Calculated properties

At the DFT (LDA) level, orthorhombic Zn₄ScCa (Pmmm, no. 47) shows an E_form of -0.32 eV atom⁻¹.
According to rVV10, LiScI4 (P2/m) has an E_form of -1.58 eV atom⁻¹.
At the r2SCANh level, tetragonal cesium orthovanadate (Cs₃VO₄) (I4̄2m, no. 121) shows a computed bandgap energy of 4.37 eV.
According to DFT-HSE06, monoclinic AlBiO₃ (Cm, no. 8) has a volume of 12.0 Å3/atom.
At the DFT-r2SCAN level, Ti2CP (P63/mmc) shows a phonon contribution to the basal-plane electrical resistivity at 300 K of 27.46 μΩ-cm, a c-axis electron-phonon resistivity at 300 K of 44.24 μΩ-cm, a total EPC strength λ of 0.538 and an electron MFP at 300 K of 3.752 nm.
According to LAK, rhombohedral La₃N₂ (R3̄m, no. 166) has a mean density of states in a window of roughly ±0.2 eV centred on E_F of 0.574 states/eV per atom.
According to DFT-HSE06, tetragonal ZrSc₄O₄ (I4/m, no. 87) has a mean density of states in a window of roughly ±0.2 eV centred on E_F of 0.321 states/eV per atom.
At the DFT (LDA) level, tetragonal Zn₄CdS₄Se (I4̄m2, no. 119) shows a G_Hill of 30.90 GPa, an E_Hill of 81.95 GPa, an elastic modulus C11 of 127.7 GPa, an elastic modulus C12 of 40.28 GPa and an elastic modulus C13 of 66.19 GPa.